## monoclinic zirconium(IV) oxide, defect pair of substitutional Sc on the Zr site and a H interstitial defect, ground-state configuration in each charge state
HSE results
remark: the pair may not be bound; not checked against measurements
minimum principal component of the elastic dipole tensor, charge state -2, Fermi level at the valence band maximum (positive for expansion): -3.5 eV
middle principal elastic dipole moment at charge -2, Fermi level at VBM (sign convention: positive expands the crystal): 1.9 eV
maximum principal elastic dipole, charge -2, E<sub>F</sub> − E<sub>VBM</sub> = 0 (positive for expansion): 11.2 eV

## cubic boron monoarsenide (space group F-43m, No. 216), S interstitial defect, in the lowest-energy configuration along its migration path
GGA-PBEsol results
remark: not checked against measurements
lowest eigenvalue of the elastic dipole tensor in charge state 0 (positive for lattice expansion): 6.8 eV
middle principal value of the elastic dipole tensor P<sub>ij</sub> at q = 0 (positive = expands the crystal): 10.8 eV
maximum eigenvalue of the elastic dipole tensor P<sub>ij</sub> for q = 0 (positive = expansive): 38.9 eV

## β-gallium sesquioxide (space group C2/m, No. 12), defect pair of substitutional Fe on the Ga site and substitutional Zn on the Ga site, ground-state configuration in each charge state
DD-r²SCAN results
remark: the supercell may bias an open shell's anisotropy; not checked against measurements
lowest eigenvalue of the elastic dipole tensor in charge state 0 (positive for lattice expansion): -0.2 eV
middle principal value of the elastic dipole tensor P<sub>ij</sub> at q = 0 (positive = expands the crystal): 2.4 eV
maximum eigenvalue of the elastic dipole tensor P<sub>ij</sub> for q = 0 (positive = expansive): 4.3 eV

## magnesium monoxide, defect pair of substitutional F on the O site and an O vacancy defect, in the lowest-energy configuration along its migration path
r²SCAN results
remark: the pair may not be bound; not checked against measurements
minimum principal component of the elastic dipole tensor, charge state +3, Fermi level at the valence band maximum (positive for expansion): 9.1 eV
middle principal elastic dipole moment at charge +3, Fermi level at VBM (sign convention: positive expands the crystal): 12.0 eV
maximum principal elastic dipole, charge +3, E<sub>F</sub> − E<sub>VBM</sub> = 0 (positive for expansion): 12.0 eV

## 4H-carborundum (space group P6<sub>3</sub>mc, No. 186), defect pair of substitutional B on the C site and substitutional Mg on the Si site, ground-state configuration in each charge state
HSE results
remark: not checked against measurements
minimum principal component of the elastic dipole tensor, charge state -2, Fermi level at the valence band maximum (positive for expansion): 15.4 eV
middle principal elastic dipole moment at charge -2, Fermi level at VBM (sign convention: positive expands the crystal): 19.6 eV
maximum principal elastic dipole, charge -2, E<sub>F</sub> − E<sub>VBM</sub> = 0 (positive for expansion): 19.6 eV

## HfZrO4 (space group Pc), Si on Hf's site next to Si on Hf's site, an ordered alloy, in its lowest form at each charge
DD-r²SCAN results
remark: not checked against measurements
lowest eigenvalue of the elastic dipole tensor in charge state 0 (positive for lattice expansion): -29.3 eV
middle principal value of the elastic dipole tensor P<sub>ij</sub> at q = 0 (positive = expands the crystal): -15.9 eV
maximum eigenvalue of the elastic dipole tensor P<sub>ij</sub> for q = 0 (positive = expansive): 6.9 eV

## HfO2 (space group Pca21), La on Hf's site next to a vacancy of O, in its lowest form at each charge
r²SCAN results
remark: not checked against measurements
minimum principal component of the elastic dipole tensor, charge state -1, Fermi level at the valence band maximum (positive for expansion): 9.7 eV
middle principal elastic dipole moment at charge -1, Fermi level at VBM (sign convention: positive expands the crystal): 15.0 eV
maximum principal elastic dipole, charge -1, E<sub>F</sub> − E<sub>VBM</sub> = 0 (positive for expansion): 17.2 eV

## germanium, defect pair of a substitutional S impurity and a substitutional Sb impurity, ground-state configuration in each charge state
DD-r²SCAN results
minimum principal component of the elastic dipole tensor, charge state +1, Fermi level at the valence band maximum (positive for expansion): 1.9 eV
middle principal elastic dipole moment at charge +1, Fermi level at VBM (sign convention: positive expands the crystal): 1.9 eV
maximum principal elastic dipole, charge +1, E<sub>F</sub> − E<sub>VBM</sub> = 0 (positive for expansion): 13.9 eV

## corundum (aluminum(III) oxide), defect pair of substitutional Hf on the Al site and interstitial O, ground-state configuration in each charge state
HSE results
remark: the supercell may bias an open shell's anisotropy; not checked against measurements
minimum principal component of the elastic dipole tensor, charge state +2, Fermi level at the valence band maximum (positive for expansion): 25.5 eV
middle principal elastic dipole moment at charge +2, Fermi level at VBM (sign convention: positive expands the crystal): 26.2 eV
maximum principal elastic dipole, charge +2, E<sub>F</sub> − E<sub>VBM</sub> = 0 (positive for expansion): 44.5 eV

## indium monophosphide, defect pair of substitutional Mg on the In site and substitutional Sn on the In site, ground-state configuration in each charge state
r²SCAN results
lowest eigenvalue of the elastic dipole tensor in charge state 0 (positive for lattice expansion): -1.2 eV
middle principal value of the elastic dipole tensor P<sub>ij</sub> at q = 0 (positive = expands the crystal): -1.1 eV
maximum eigenvalue of the elastic dipole tensor P<sub>ij</sub> for q = 0 (positive = expansive): -0.9 eV

## elemental silicon, defect pair of a substitutional Zn impurity and a H interstitial defect, ground-state configuration in each charge state
HSE results
lowest eigenvalue of the elastic dipole tensor in charge state 0 (positive for lattice expansion): 0.7 eV
middle principal value of the elastic dipole tensor P<sub>ij</sub> at q = 0 (positive = expands the crystal): 9.2 eV
maximum eigenvalue of the elastic dipole tensor P<sub>ij</sub> for q = 0 (positive = expansive): 9.5 eV

## aluminium nitride, defect pair of substitutional Ga on the Al site and substitutional Hf on the Al site, ground-state configuration in each charge state
r²SCAN results
remark: not checked against measurements
lowest eigenvalue of the elastic dipole tensor in charge state 0 (positive for lattice expansion): 14.1 eV
middle principal value of the elastic dipole tensor P<sub>ij</sub> at q = 0 (positive = expands the crystal): 15.0 eV
maximum eigenvalue of the elastic dipole tensor P<sub>ij</sub> for q = 0 (positive = expansive): 16.3 eV